PBE+D4 predicts that the (11-20) surface of GaAlN2 (P3m1) (9.4 Å film) has an IP of 5.81 eV.
DFT-PBEsol gives orthorhombic PdSeS (#29) a mean atomic volume of 19.3 Å³/atom.
DFT-PBEsol gives Ti substituting for Mo in CrMoN2 (P63/mmc) (25% Ti) an a-axis lattice constant of 2.739 angstrom, a lattice constant c of 10.79 angstrom, a mean distance between the dopant and its 6 nearest neighbours of 2.120 angstrom and a change in cell volume per atom of -0.698 %.
PET-OMat-S (machine-learned potential) gives a Ga dopant on a Sn site (next to 3 Ge and 1 Si) in trigonal Sn$_2$SiGe$_3$ (#156) (1 in every 8 substituted) a substitution energy E$_{sub}$ of -0.14 eV.